compound & space group & measured & method & result \\
\hline
monoclinic Be8 Po1 Te9 Zn2 & #6 & - & r²SCAN+rVV10 & theoretical density 5.44 g/cc; energy above the lowest-energy combination of other phases 30 meV per atom; cohesive energy per atom 3.39 eV atom⁻¹ \\
trigonal Bi2 Te3 & #165 & Bi2 Te3 (rhombohedral, R-3m): density = 7.7 g/cm³ (293 K) & r²SCAN+D4 & theoretical density 7.19 g/cc; energy above the lowest-energy combination of other phases 13 meV per atom \\
rhombohedral As2 Ge4 Te1 & #166 & - & r²SCAN+D4 & theoretical density 6.28 g/cc; energy above the lowest-energy combination of other phases 186 meV per atom; density of states at the Fermi level 0.22 per eV per atom \\
triclinic Li2 O10 U1 W2 & #2 & - & DFT-r2SCAN & theoretical density 5.84 g/cc; energy above the lowest-energy combination of other phases 10 meV per atom; cohesive energy per atom 6.14 eV atom⁻¹ \\
monoclinic Cr2 Hf1 In1 K2 Se8 & #12 & - & DFT-r2SCAN & theoretical density 4.68 g/cc; energy above the lowest-energy combination of other phases 41 meV per atom; cohesive energy per atom 3.78 eV atom⁻¹; density of states at the Fermi level 0.33 per eV per atom \\
hexagonal N2 O1 Sc3 & #194 & - & DFT-r2SCAN & theoretical density 4.36 g/cc; energy above the lowest-energy combination of other phases 65 meV per atom; cohesive energy per atom 6.62 eV atom⁻¹; density of states at the Fermi level 0.19 per eV per atom \\
L12 PtAu$_{3}$ & - & - & DFT-r2SCAN & theoretical density 19.30 g/cc; energy above the lowest-energy combination of other phases 30 meV per atom; cohesive energy per atom 3.96 eV atom⁻¹; density of states at the Fermi level 0.40 per eV per atom \\
monoclinic Al1 Cu1 P8 Zn2 & #14 & - & r²SCAN+rVV10 & theoretical density 3.40 g/cc; energy above the lowest-energy combination of other phases 31 meV per atom; cohesive energy per atom 3.60 eV atom⁻¹ \\